[SOGGA] tetragonal CdHg3Se4 (I-42m): enthalpy of formation = -0.26 eV atom⁻¹